Simulation summary

- Al9Mg2Ca3 (Immm, No. 71): DFT-r2SCAN permittivity at 633 nm (ε1) -1.4, permittivity at 633 nm (ε2) 32